Compound; Case; Functional; Remark; Result
amorphous In-Ga oxide (In:Ga = 1:5); "O atom (bonded to 4 Ga; 3.15 Å from the defect) at an O vacancy (charge +2; the missing O was bonded to 3 Ga; nearest metals Ga at 1.8 Å, Ga at 2.0 Å, Ga at 2.3 Å, Ga at 2.5 Å and Ga at 3.2 Å)"; HSE06 on r2SCAN geometries; "such values missed their lab check; a learned potential made the glass; includes a lasting rearrangement of the glass"; ¹⁷O quadrupole coupling constant (C_Q) -3.43 MHz
zinc-blende ZnSe; Ge_Zn defect, N↑ − N↓ equivalent to 1 μB at q = +1 and 0 μB at q = 0; HSE06; -; "ΔQ (+1/0) 2.92 amu^½ Å; ΔR_max between charge states +1 and 0 0.14 angstrom"